Crystal, Space group, Case, Method, Remark, Result
BaSr₂Sn₃O₉, "P4/mmm, #123", +1.6% (001) biaxial strain, GGA-PBEsol, doubtful, hole conductivity effective mass (directional harmonic mean) 1.077 mₑ
Co₅Pd₃Pb₂Ge₂, "Pmm2, #25", at a pressure of 4.5 GPa, r2SCAN+rVV10, -, electronic DOS in a window of about ±0.4 eV centered on the Fermi energy 0.604 states/eV per atom; electron spin polarization in an energy window around E_F -40.09 %; maximum site-projected spin moment 1.670 Bohr magnetons
In₄GaAlN₆, "P3m1, #156", -, GFN1-xTB (tight binding), -, isotropic shear modulus μ (Hill approximation) 32.10 GPa; Hill Young's modulus E_H 85.27 GPa; single-crystal elastic constant C11 125.3 GPa; single-crystal elastic constant C12 58.75 GPa; single-crystal elastic constant C13 57.10 GPa; single-crystal elastic constant C33 150.7 GPa
CdZnSe₂, "P3m1, #156", -, r2SCAN meta-GGA, -, bulk modulus K 57 GPa
Ca2AlTaO6, P4/mmm, -, GGA-PBE, -, average volume per atom 11.8 Å³ per atom
Sc₃InGa₂N₆, "P3m1, #156", -3.6% (0001) biaxial strain, r2SCAN meta-GGA, -, lowest q = 0 optical phonon frequency ν_opt (minus sign if imaginary) 82.34 1/cm; average high-frequency dielectric constant 8.313; directionally averaged long-wavelength refractive index 2.883
SrHgPBr, "Pmm2, #25", +2% uniaxial strain parallel to [010], revPBE+D3(BJ), -, average volume per atom 29.0 Å³ per atom
Sr₂MnVO₅, "Ima2, #46", -, PBE+U, -, lattice constant a 16.19 angstrom; lattice parameter b 5.825 angstrom; cell length c 5.626 angstrom
In5YN6, P31m, -, PET-MAD-S 1.6 (machine-learned potential), -, lowest q = 0 optical phonon frequency ν_opt (minus sign if imaginary) 92.21 1/cm
TiSnTe, "P3m1, #156", -, r2SCAN meta-GGA, -, electronic DOS in a window of about ±0.2 eV centered on the Fermi energy 0.574 states/eV per atom; average band velocity magnitude at E_F 4.750 10⁵ m/s
TaMoSe4, -, "sheet, +1% uniaxial strain in its plane, at right angles to a shortest lattice vector", LDA (VWN), -, electronic DOS in a window of about ±0.2 eV centered on the Fermi energy 0.579 states/eV per atom
IrCoSi₄, "R-3m, #166", at a pressure of 1.5 GPa, PET-OMat-S (machine-learned potential), -, average volume per atom 14.1 Å³ per atom